| Compound | Symmetry | System | Method | Remark | Result |
|---|---|---|---|---|---|
| IGZO | P2/m | S(i) diffusion, with its cations ordered, path: the lowest for long-range travel along one line, charge 0 | r2SCAN | a rival form or path lies close; not checked against measurements | pressure derivative of the migration barrier, dE_m/dP 1.2 Å³; ∂Em/∂ε_biax in the (001) plane, tensile strain positive 62 meV/%; dE_m/dε (uniaxial stress ∥ [100], tensile ε > 0) 144 meV/% |
| alpha-germanium | - | Sb(i) diffusion, path: the lowest for long-range travel, charge +1 | r2SCAN | a rival form or path lies close; this method missed its lab check | pressure derivative of the migration barrier, dE_m/dP 3.5 Å³; lowest slope of migration energy vs. tensile biaxial strain in the (001) plane among hop orientations -90 meV/%; dE_m/dε for in-plane biaxial strain, (001) plane (ε > 0 in tension, max. over orientations) 15 meV/%; smallest signed change in migration barrier per unit tensile strain over all orientations, uniaxial stress along [110] -102 meV/%; maximum strain derivative of the migration barrier over orientations, uniaxial stress along [110] (tensile strain positive) 50 meV/% |
| zinc-blende Si0.5Ge0.5 | F-43m | Zn(i) diffusion, an ordered alloy, path: the lowest for long-range travel, charge +2 | HSE06 | a rival form or path lies close; not checked against measurements | pressure derivative of the migration barrier, dE_m/dP 3.7 Å³; ∂Em/∂ε_biax in the (001) plane, tensile strain positive -26 meV/%; smallest signed change in migration barrier per unit tensile strain over all orientations, uniaxial stress along [110] -19 meV/%; maximum strain derivative of the migration barrier over orientations, uniaxial stress along [110] (tensile strain positive) -5 meV/% |
| zinc-blende gallium(III) arsenide | - | Li(i) diffusion, path: the lowest for long-range travel, charge +1 | HSE06 | a rival form or path lies close; the same calculation in r2SCAN missed its lab check | pressure derivative of the migration barrier, dE_m/dP 2.3 Å³; ∂Em/∂ε_biax in the (001) plane, tensile strain positive -12 meV/%; smallest signed change in migration barrier per unit tensile strain over all orientations, uniaxial stress along [110] -14 meV/%; maximum strain derivative of the migration barrier over orientations, uniaxial stress along [110] (tensile strain positive) 2 meV/% |